Calculated properties

According to r²SCAN, L1₂-ordered AgPt3 (+1.6% strain along [001], no Poisson relaxation) has an average nearest-neighbour interatomic distance of 2.806 Å, a min. Ag–1NN distance of 2.806 Å and a distance from silver to the furthest atom in its first coordination sphere of 2.829 Å.
At the r²SCAN level, InAl3N4 in Pm (on the lattice of GaAl3N4) shows an average nearest-neighbour interatomic distance of 1.859 Å and a mean distance d_avg of the 4 nearest atoms from the In site of 2.058 Å.
According to r²SCAN, Sc2Si2O7 in P21/c (on the lattice of Y2Si2O7) has an average nearest-neighbour interatomic distance of 1.725 Å and a mean distance d_avg of the 6 nearest atoms from the Sc site of 2.236 Å.
At the r²SCAN level, AlPt7 in Fm-3m, #225 (keeping the Ir7Al lattice) shows an average nearest-neighbour interatomic distance of 2.712 Å and a mean distance d_avg of the 12 nearest atoms from the Pt site of 2.712 Å.
At the r²SCAN level, Ga2SiTe in I-42d, #122 (+2% strain along [001], no Poisson relaxation) shows an average nearest-neighbour interatomic distance of 2.502 Å, a min. Ga–1NN distance of 2.416 Å and a distance from gallium to the furthest atom in its first coordination sphere of 2.416 Å.
At the r²SCAN level, AgSrSi3 in I4mm, #107 (keeping the SrAgGe3 lattice) shows an average nearest-neighbour interatomic distance of 2.778 Å and an average Si-site bond length (first coordination sphere) of 2.621 Å.
According to r²SCAN, Al2PSb in Pmc2_1, #26 ((001) biaxial strain, ε∥ = +1%, ε⊥ = 0) has an average nearest-neighbour interatomic distance of 2.469 Å, a min. Al–1NN distance of 2.394 Å and a distance from aluminum to the furthest atom in its first coordination sphere of 2.686 Å.
At the r²SCAN level, AlMgY in Imma, #74 (keeping the CaMgAl lattice) shows an average nearest-neighbour interatomic distance of 3.099 Å and a mean distance d_avg of the 16 nearest atoms from the Y site of 3.503 Å.
At the r²SCAN level, SnGe in P3m1 (+1.5% biaxial strain in the (11-20) plane, other dimensions held) shows an average nearest-neighbour interatomic distance of 2.631 Å, a min. Ge–1NN distance of 2.506 Å and a distance from germanium to the furthest atom in its first coordination sphere of 2.699 Å.
At the r²SCAN level, LaN in P6_3/mmc, #194 (keeping the YN lattice) shows an average nearest-neighbour interatomic distance of 2.320 Å and a mean distance d_avg of the 5 nearest atoms from the La site of 2.373 Å.
At the r²SCAN level, Rh2In2Sn in P-3m1 (+3% biaxial strain in the (0001) plane, other dimensions held) shows an average nearest-neighbour interatomic distance of 2.769 Å, a min. Rh–1NN distance of 2.765 Å and a distance from rhodium to the furthest atom in its first coordination sphere of 3.079 Å.
According to r²SCAN, ZrIr2 in Cmmm (on the lattice of TiIr2) has an average nearest-neighbour interatomic distance of 2.673 Å and a mean distance d_avg of the 12 nearest atoms from the Zr site of 2.760 Å.